Ga₂BeO₄ in No. 62; r2SCAN+rVV10; B0: 225 GPa
Mo₁₇O₂₄ in No. 148; r2SCAN+U; B0: 184 GPa
Ca3WO6 in P21/c; r2SCAN+rVV10; B0: 136 GPa
Mo3Se3I in R-3; r2SCAN meta-GGA; B0: 43 GPa
WTi₆Sc₂N₉ in No. 1; r2SCAN meta-GGA; B0: 278 GPa
Ti3Cr3O in Fd-3m; DFT (PBEsol); B0: 213 GPa
CdHg₄Te₅ in No. 82; r2SCAN+rVV10; B0: 43 GPa
Ir₁₄Er₆CaSrSi₁₄ in No. 99; r2SCAN meta-GGA; B0: 109 GPa
IrHf₂ScGeSi in No. 63; r2SCAN meta-GGA; B0: 143 GPa
Ta8Mo4AsS23 in Cm; r2SCAN meta-GGA; B0: 40 GPa
Sr₂P₂S₆ in No. 14; r2SCAN+rVV10; B0: 36 GPa
Au₁₄Ba₁₃Sb₁₄ in No. 147; r2SCAN meta-GGA; B0: 49 GPa
Lu2ZnSe4 in Pnma; r2SCAN+rVV10; B0: 64 GPa
Ir₄B₃ in No. 71; r2SCAN meta-GGA; B0: 294 GPa
CsNO2 in P3121; r2SCAN meta-GGA; B0: 13 GPa
Be₂Co in No. 65; r2SCAN meta-GGA; B0: 154 GPa
trihafnium tetranitride in No. 217; r2SCAN meta-GGA; B0: 178 GPa; vs measured: Hf3N4 (cubic (c-Hf3N4), I-43d): bulk modulus = 227 GPa
Al₂FeWSi₂ in No. 22; r2SCAN meta-GGA; B0: 194 GPa
AlPd₈Ge₂ in No. 71; r2SCAN meta-GGA; B0: 168 GPa
Zn₂Y in No. 74; r2SCAN meta-GGA; B0: 73 GPa
SnIn₃Mn₃SbO₁₂ in No. 146; r2SCAN+U; B0: 149 GPa
ZnAl4As4Te in Cmc21; r2SCAN meta-GGA; B0: 69 GPa
SnPO₄ in No. 5; r2SCAN meta-GGA; B0: 33 GPa
Hf₅Te₂ in No. 139; r2SCAN+rVV10; B0: 61 GPa